First-principles data

At the harmonic transition-state theory on RPBE//rev-vdW-DF2 level, the dissociation of adsorbed acac into adsorbed CH₃C(O)CC(CH₃)O and H on Mo(110) (acac: acetylacetonate) shows a lg(k_fwd/s⁻¹) at 200 °C of 8.3, a lg(k_fwd/s⁻¹) at 300 °C of 9.2, a lg(k_fwd/s⁻¹) at 400 °C of 9.8 and a log₁₀(k_−1/s⁻¹), reverse step, per site with θ = 1 for each reacting adsorbate, T = 300 °C of 2.5.
According to harmonic transition-state theory on RPBE//rev-vdW-DF2, OC(O)C(O)O* → 2 CO₂* on Cu(111) has a lg(k_fwd/s⁻¹) at 200 °C of 10.6, a lg(k_fwd/s⁻¹) at 300 °C of 11.3, a lg(k_fwd/s⁻¹) at 400 °C of 11.9 and a log₁₀(k_−1/s⁻¹), reverse step, per site with θ = 1 for each reacting adsorbate, T = 300 °C of -10.2.
According to harmonic transition-state theory on rev-vdW-DF2, H atom transfer from adsorbed TaH₂ to the Si-terminated TaSi₂(10-12) surface, leaving TaH* (remark: this method missed its lab check on barriers; the surface itself rearranges) has a lg(k_fwd/s⁻¹) at 200 °C of 7.7, a lg(k_fwd/s⁻¹) at 300 °C of 8.7, a lg(k_fwd/s⁻¹) at 400 °C of 9.4 and a log₁₀(k_−1/s⁻¹), reverse step, per site with θ = 1 for each reacting adsorbate, T = 300 °C of 10.5.
According to harmonic transition-state theory on optB88-vdW//rev-vdW-DF2, the reaction C6H6* → cyclo[CCHCHCHCHCH]* + H* on Rh(211) (remark: the same calculation in rev-vdW-DF2 missed its lab check on barriers) has a lg(k_fwd/s⁻¹) at 200 °C of 3.9, a lg(k_fwd/s⁻¹) at 300 °C of 5.6, a lg(k_fwd/s⁻¹) at 400 °C of 6.8, a log₁₀(k_−1/s⁻¹), reverse step, per site with θ = 1 for each reacting adsorbate, T = 300 °C of 7.1 and a log10 of the reactive uptake coefficient per gas-surface collision at T = 300 °C of 0.0.
According to harmonic transition-state theory on rev-vdW-DF2, H atom transfer from adsorbed CHNH to the Al-terminated Al₃Ti(110) surface, leaving CNH* (remark: this method missed its lab check on barriers) has a lg(k_fwd/s⁻¹) at 200 °C of 4.7, a lg(k_fwd/s⁻¹) at 300 °C of 6.3, a lg(k_fwd/s⁻¹) at 400 °C of 7.4 and a log₁₀(k_−1/s⁻¹), reverse step, per site with θ = 1 for each reacting adsorbate, T = 300 °C of 9.9.
At the harmonic transition-state theory on optB88-vdW//rev-vdW-DF2 level, the elementary step CH₃C(O)NC* + * → CH₂C(O)NC* + H* on Ru(10-15) (remark: the same calculation in rev-vdW-DF2 missed its lab check on barriers) shows a lg(k_fwd/s⁻¹) at 200 °C of 8.0, a lg(k_fwd/s⁻¹) at 300 °C of 8.8, a lg(k_fwd/s⁻¹) at 400 °C of 9.3 and a log₁₀(k_−1/s⁻¹), reverse step, per site with θ = 1 for each reacting adsorbate, T = 300 °C of 6.8.
At the harmonic transition-state theory on optB88-vdW//rev-vdW-DF2 level, the reaction C2H6* → C2H5* + H* on Al/Ir-terminated IrAl(110) (remark: the same calculation in rev-vdW-DF2 missed its lab check on barriers) shows a lg(k_fwd/s⁻¹) at 200 °C of 4.6, a lg(k_fwd/s⁻¹) at 300 °C of 5.7, a lg(k_fwd/s⁻¹) at 400 °C of 6.5, a log₁₀(k_−1/s⁻¹), reverse step, per site with θ = 1 for each reacting adsorbate, T = 300 °C of 6.1 and a log10 of the reactive uptake coefficient per gas-surface collision at T = 300 °C of -5.9.
At the harmonic transition-state theory on rev-vdW-DF2 level, the elementary step C₂H₄* + * → CH₂CH* + H* on Pt(111) (remark: this method missed its lab check on barriers) shows a lg(k_fwd/s⁻¹) at 200 °C of 6.5, a lg(k_fwd/s⁻¹) at 300 °C of 7.6, a lg(k_fwd/s⁻¹) at 400 °C of 8.4, a log₁₀(k_−1/s⁻¹), reverse step, per site with θ = 1 for each reacting adsorbate, T = 300 °C of 6.9 and a log10 of the reactive uptake coefficient per gas-surface collision at T = 300 °C of 0.0.
According to harmonic transition-state theory on rev-vdW-DF2, the reaction Ir(EtCp)(cod)* → Ir(EtCp)* + cod* on Ir(111) precovered with 5.0 O per nm² (1.61 nm² cell, cod: 1,5-cyclooctadiene) (remark: this method missed its lab check on clean surfaces' barriers; the barrier may be too high, as the path starts above the reactants' lowest state; DFT didn't follow the whole path; may be too fast, as any rise to the separated fragments isn't counted) has a lg(k_fwd/s⁻¹) at 200 °C of -4.8, a lg(k_fwd/s⁻¹) at 300 °C of -1.7 and a lg(k_fwd/s⁻¹) at 400 °C of 0.5.
At the harmonic transition-state theory on optB88-vdW//rev-vdW-DF2 level, the reaction HMe-amd* → Me-amd* + H* on Al/Ni-terminated NiAl(110) (HMe-amd: N,N'-dimethylacetamidine, Me-amd: N,N'-dimethylacetamidinate) (remark: the same calculation in rev-vdW-DF2 missed its lab check on barriers) shows a lg(k_fwd/s⁻¹) at 200 °C of 10.7, a lg(k_fwd/s⁻¹) at 300 °C of 11.4, a lg(k_fwd/s⁻¹) at 400 °C of 11.9, a log₁₀(k_−1/s⁻¹), reverse step, per site with θ = 1 for each reacting adsorbate, T = 300 °C of 5.0 and a log10 of the reactive uptake coefficient per gas-surface collision at T = 300 °C of 0.0.
At the harmonic transition-state theory on rev-vdW-DF2 level, the elementary step CH₃CH* → CH₃C* + H* on the Si-terminated (011) surface of MnP-type RhSi (axes b < a < c) (remark: this method missed its lab check on barriers) shows a lg(k_fwd/s⁻¹) at 200 °C of 1.3, a lg(k_fwd/s⁻¹) at 300 °C of 3.4, a lg(k_fwd/s⁻¹) at 400 °C of 4.9 and a log₁₀(k_−1/s⁻¹), reverse step, per site with θ = 1 for each reacting adsorbate, T = 300 °C of 9.6.
At the harmonic transition-state theory on optB88-vdW//rev-vdW-DF2 level, F atom transfer from adsorbed SiFI to the Si-terminated Mo₃Si(110) surface, leaving SiI* (remark: the same calculation in rev-vdW-DF2 missed its lab check on barriers; a lower path, on which other bonds change too, may exist; the barrier may be too low, as DFT didn't follow the whole path) shows a lg(k_fwd/s⁻¹) at 200 °C of 1.1, a lg(k_fwd/s⁻¹) at 300 °C of 3.1, a lg(k_fwd/s⁻¹) at 400 °C of 4.5 and a log₁₀(k_−1/s⁻¹), reverse step, per site with θ = 1 for each reacting adsorbate, T = 300 °C of 5.4.
At the harmonic transition-state theory on rev-vdW-DF2 level, CoH* + H* -> Co* + H₂* on cobalt(0001) (remark: this method missed its lab check on barriers; probably too high; only an estimate, as no saddle converged) shows a log10 of the forward reaction rate per site in s⁻¹ at unit coverages and 200 °C of 4.0, a log10 of the forward reaction rate per site in s⁻¹ at unit coverages and 300 °C of 5.9, a log10 of the forward reaction rate per site in s⁻¹ at unit coverages and 400 °C of 7.2 and a log₁₀(k_−1/s⁻¹), reverse step, per site with θ = 1 for each reacting adsorbate, T = 300 °C of 9.9.
According to harmonic transition-state theory on r2SCAN+rVV10//rev-vdW-DF2, the surface reaction Ti(NH)Br(ads) → Ti(HBr)N(ads) on TiN(100) with N/Ti termination (remark: the same calculation in rev-vdW-DF2 missed its lab check on barriers) has a lg(k_fwd/s⁻¹) at 200 °C of -21.8, a lg(k_fwd/s⁻¹) at 300 °C of -15.7, a lg(k_fwd/s⁻¹) at 400 °C of -11.4 and a log10 of the reverse rate constant in s⁻¹ at 300 °C of 12.4.
At the harmonic transition-state theory on r2SCAN+rVV10//rev-vdW-DF2 level, the reaction cyclo[C(CH2CH3)CH2CH2CH2CH2]* → cyclo[C(CH2CH3)CH2CH2CH2CH]* + H* on Ru/Si-terminated CsCl-type RuSi(110) (remark: the same calculation in rev-vdW-DF2 missed its lab check on barriers) shows a lg(k_fwd/s⁻¹) at 200 °C of 11.8, a lg(k_fwd/s⁻¹) at 300 °C of 12.2, a lg(k_fwd/s⁻¹) at 400 °C of 12.5 and a log₁₀(k_−1/s⁻¹), reverse step, per site with θ = 1 for each reacting adsorbate, T = 300 °C of 10.0.
According to harmonic transition-state theory on RPBE//rev-vdW-DF2, CN(ads) → C(ads) + N(ads) on Ni(111) has a lg(k_fwd/s⁻¹) at 200 °C of -7.8, a lg(k_fwd/s⁻¹) at 300 °C of -4.2, a lg(k_fwd/s⁻¹) at 400 °C of -1.7 and a log₁₀(k_−1/s⁻¹), reverse step, per site with θ = 1 for each reacting adsorbate, T = 300 °C of 1.3.
According to harmonic transition-state theory on RPBE//rev-vdW-DF2, NHNH(ads) → 2 NH(ads) on HfN(100) with Hf/N termination (remark: the program warned about an electronic state) has a lg(k_fwd/s⁻¹) at 200 °C of 0.8, a lg(k_fwd/s⁻¹) at 300 °C of 3.0, a lg(k_fwd/s⁻¹) at 400 °C of 4.5, a log₁₀(k_−1/s⁻¹), reverse step, per site with θ = 1 for each reacting adsorbate, T = 300 °C of -6.0 and a log10 of the reactive uptake coefficient per gas-surface collision at T = 300 °C of 0.0.
At the harmonic transition-state theory on optB88-vdW//rev-vdW-DF2 level, Si₃H₈* + Cl* → SiH₃SiH₂SiH₂* + HCl* on the Si-terminated (10-11) surface of hexagonal MoSi₂ (remark: the same calculation in rev-vdW-DF2 missed its lab check on barriers; a lower path, on which other bonds change too, may exist) shows a log10 of the forward reaction rate per site in s⁻¹ at unit coverages and 200 °C of -6.2, a log10 of the forward reaction rate per site in s⁻¹ at unit coverages and 300 °C of -2.9 and a log10 of the forward reaction rate per site in s⁻¹ at unit coverages and 400 °C of -0.6.
According to harmonic transition-state theory on RPBE//rev-vdW-DF2, I atom transfer from adsorbed SiFI to the Si-terminated NbSi₂(10-12) surface, leaving SiF* has a lg(k_fwd/s⁻¹) at 200 °C of 11.5, a lg(k_fwd/s⁻¹) at 300 °C of 11.7, a lg(k_fwd/s⁻¹) at 400 °C of 11.8 and a log₁₀(k_−1/s⁻¹), reverse step, per site with θ = 1 for each reacting adsorbate, T = 300 °C of 3.7.
At the harmonic transition-state theory on rev-vdW-DF2 level, the reaction W(CO)6* → W(CO)5* + CO* on Si-terminated tetragonal WSi2(112) (remark: this method missed its lab check on barriers; the barrier may be far too high, as the path may not begin at the reactant's lowest pose) shows a lg(k_fwd/s⁻¹) at 200 °C of 8.9, a lg(k_fwd/s⁻¹) at 300 °C of 9.4, a lg(k_fwd/s⁻¹) at 400 °C of 9.8, a log₁₀(k_−1/s⁻¹), reverse step, per site with θ = 1 for each reacting adsorbate, T = 300 °C of 6.2 and a log10 of the reactive uptake coefficient per gas-surface collision at T = 300 °C of -2.7.
According to harmonic transition-state theory on optB88-vdW//rev-vdW-DF2, the dissociation of cyclo[CH(SiH)CHCHCHCH]* into cyclo[CH(Si)CHCHCHCH]* and H* on Sc/Si-terminated ScSi(010) (c < a < b setting) (remark: the same calculation in rev-vdW-DF2 missed its lab check on barriers; the program warned about an electronic state) has a lg(k_fwd/s⁻¹) at 200 °C of 9.0, a lg(k_fwd/s⁻¹) at 300 °C of 9.8 and a lg(k_fwd/s⁻¹) at 400 °C of 10.4.
At the harmonic transition-state theory on RPBE//rev-vdW-DF2 level, the reaction Ir(CH2CHCH2)(CO)* → Ir(CO)* + CH2CHCH2* on Si-terminated IrSi(011) (axes b < a < c) shows a lg(k_fwd/s⁻¹) at 200 °C of 9.2, a lg(k_fwd/s⁻¹) at 300 °C of 9.8, a lg(k_fwd/s⁻¹) at 400 °C of 10.3 and a log₁₀(k_−1/s⁻¹), reverse step, per site with θ = 1 for each reacting adsorbate, T = 300 °C of 9.8.
According to harmonic transition-state theory on RPBE//rev-vdW-DF2, the ALD surface step ScBr* + H* → Sc* + HBr* on the Al/Sc-terminated Al₃Sc(111) slab (remark: no saddle, and the path may rise further) has a log10 of the forward reaction rate per site in s⁻¹ at unit coverages and 200 °C of -15.0, a log10 of the forward reaction rate per site in s⁻¹ at unit coverages and 300 °C of -9.9, a log10 of the forward reaction rate per site in s⁻¹ at unit coverages and 400 °C of -6.3 and a log₁₀(k_−1/s⁻¹), reverse step, per site with θ = 1 for each reacting adsorbate, T = 300 °C of 12.8.
At the harmonic transition-state theory on RPBE//rev-vdW-DF2 level, CH₃NCCH(a) → CH₂NCCH(a) + H(a) on CoAl(110)-Al/Co shows a lg(k_fwd/s⁻¹) at 200 °C of 7.5, a lg(k_fwd/s⁻¹) at 300 °C of 8.5, a lg(k_fwd/s⁻¹) at 400 °C of 9.2 and a log₁₀(k_−1/s⁻¹), reverse step, per site with θ = 1 for each reacting adsorbate, T = 300 °C of 6.8.
According to harmonic transition-state theory on r2SCAN+rVV10//rev-vdW-DF2, iodine transfer from adsorbed SiI₃N(C(CH₃)(NCH₃))(CH₃) to the Co/Si-terminated CoSi(100) surface leaving adsorbed SiI₂N(C(CH₃)(NCH₃))(CH₃) (remark: the same calculation in rev-vdW-DF2 missed its lab check on barriers; a lower, chelated state may have been missed; the saddle is mainly another motion than the bond's breaking; the slab's lower magnetic state isn't used) has a lg(k_fwd/s⁻¹) at 200 °C of 11.2, a lg(k_fwd/s⁻¹) at 300 °C of 11.6 and a lg(k_fwd/s⁻¹) at 400 °C of 11.9.
At the harmonic transition-state theory on r2SCAN+rVV10//rev-vdW-DF2 level, the reaction Co(tmeda)Cl2* + Si* → Co(tmeda)Cl* + SiCl* on Si-terminated CoSi2(111) (tmeda: tetramethylethylenediamine) (remark: the same calculation in rev-vdW-DF2 missed its lab check on barriers; only an estimate, as no saddle converged) shows a log10 of the forward reaction rate per site in s⁻¹ at unit coverages and 200 °C of 7.9, a log10 of the forward reaction rate per site in s⁻¹ at unit coverages and 300 °C of 8.3, a log10 of the forward reaction rate per site in s⁻¹ at unit coverages and 400 °C of 8.7 and a log₁₀(k_−1/s⁻¹), reverse step, per site with θ = 1 for each reacting adsorbate, T = 300 °C of 3.1.
At the harmonic transition-state theory on rev-vdW-DF2 level, the reaction CH3F* → CH3* + F* on Al-terminated RuAl(100) (remark: this method missed its lab check on barriers; a structure isn't fully relaxed) shows a lg(k_fwd/s⁻¹) at 200 °C of 10.3, a lg(k_fwd/s⁻¹) at 300 °C of 10.8, a lg(k_fwd/s⁻¹) at 400 °C of 11.2, a log₁₀(k_−1/s⁻¹), reverse step, per site with θ = 1 for each reacting adsorbate, T = 300 °C of -13.7 and a log10 of the reactive uptake coefficient per gas-surface collision at T = 300 °C of -1.6.
At the harmonic transition-state theory on RPBE//rev-vdW-DF2 level, the reaction AlH2* + CuCl* → AlH2Cl* + Cu* on Al-terminated θ-CuAl2(001) (remark: the saddle is only one stage's, and another may be higher; a lower minimum lies just before the saddle; DFT didn't follow the whole path) shows a log10 of the forward reaction rate per site in s⁻¹ at unit coverages and 200 °C of 10.4, a log10 of the forward reaction rate per site in s⁻¹ at unit coverages and 300 °C of 10.8 and a log10 of the forward reaction rate per site in s⁻¹ at unit coverages and 400 °C of 11.1.
According to harmonic transition-state theory on r2SCAN+rVV10//rev-vdW-DF2, the reaction Ti(CH3CH(CH3)O)4* → Ti(CH3CH(CH3)O)3* + CH3CH(CH3)O* on Al-terminated γ-TiAl(110) (remark: the same calculation in rev-vdW-DF2 missed its lab check on barriers; the slab's lower magnetic state isn't used) has a lg(k_fwd/s⁻¹) at 200 °C of 3.7, a lg(k_fwd/s⁻¹) at 300 °C of 5.4, a lg(k_fwd/s⁻¹) at 400 °C of 6.7, a log₁₀(k_−1/s⁻¹), reverse step, per site with θ = 1 for each reacting adsorbate, T = 300 °C of 5.1 and a log10 of the reactive uptake coefficient per gas-surface collision at T = 300 °C of 0.0.
According to harmonic transition-state theory on RPBE//rev-vdW-DF2, N(CH₃)₃_ad → CH₃N(CH₂)CH₃_ad + H_ad on δ-Ni₂Si (100) (Ni-terminated, axes b < a < c) has a lg(k_fwd/s⁻¹) at 200 °C of 0.8, a lg(k_fwd/s⁻¹) at 300 °C of 2.8, a lg(k_fwd/s⁻¹) at 400 °C of 4.2, a log₁₀(k_−1/s⁻¹), reverse step, per site with θ = 1 for each reacting adsorbate, T = 300 °C of 6.8 and a log10 of the reactive uptake coefficient per gas-surface collision at T = 300 °C of -9.7.
According to harmonic transition-state theory on RPBE//rev-vdW-DF2, SiH₂I* → SiHI* + H* on the Si-terminated C54-TiSi₂(111) surface has a lg(k_fwd/s⁻¹) at 200 °C of 10.1, a lg(k_fwd/s⁻¹) at 300 °C of 10.5, a lg(k_fwd/s⁻¹) at 400 °C of 10.8 and a log₁₀(k_−1/s⁻¹), reverse step, per site with θ = 1 for each reacting adsorbate, T = 300 °C of 9.4.
According to harmonic transition-state theory on r2SCAN+rVV10//rev-vdW-DF2, the reaction Ni(cyclo[CCHCHCHCH])(Cp)* → Ni(Cp)* + cyclo[CCHCHCHCH]* on Ni/Si-terminated NiSi(111) (remark: the same calculation in rev-vdW-DF2 missed its lab check on barriers; the saddle has no imaginary mode on a rigid slab) has a lg(k_fwd/s⁻¹) at 200 °C of 11.8, a lg(k_fwd/s⁻¹) at 300 °C of 11.9, a lg(k_fwd/s⁻¹) at 400 °C of 12.0 and a log₁₀(k_−1/s⁻¹), reverse step, per site with θ = 1 for each reacting adsorbate, T = 300 °C of 6.4.